First-principles data

Formula	Symmetry	System	Method	Remark	Result
AlGa2As3	P3m1, trigonal	biaxially strained by +3.6% in the (0001) plane	DFT (PBEsol)	without LO-TO splitting	ω_max(Γ) 359 cm^-1
SrBeAsH	P3m1	-	DFT (r2SCAN)	-	lattice parameter along the a axis 3.999 Å; unit cell dimension c 4.721 Å; ρ 4.383 g cm⁻³; avg. NN distance rNN 1.914 Å; As–neighbour distance averaged over the 3 closest atoms 2.358 Å
BaCuP	P63/mmc	-	hybrid DFT (HSE06)	-	calculated band gap 0.00 eV
Pb2ZnSnS4	Pmm2	-	DFT (r2SCAN)	-	ρ 6.210 g cm⁻³; avg. NN distance rNN 2.678 Å; lattice parameter along the a axis 3.959 Å; b-axis lattice constant 5.799 Å; unit cell dimension c 8.463 Å; avg. NN distance at the Zn site (6 neighbors) 2.762 Å